Calculated properties

- Ni11Ge2Se4 (#99), (001)-plane biaxial strain: +2.4%, cell clamped out of plane: LDA density of states within about 0.4 eV of the Fermi energy 0.749 states/eV per atom
- Fe5Co2Pt2Pd (#123): PET-OMat-S (machine-learned potential) lowest ω_opt(Γ) (< 0 if imaginary) 48.78 cm⁻¹
- HfSi (#65): LDA density of states within about 0.2 eV of the Fermi energy 0.407 states/eV per atom, mean magnitude of the group velocity on the Fermi surface 5.269 10⁵ m/s
- Dy3Ni3P4 (I-43d): GGA-PBE atomic volume 17.0 Å3/atom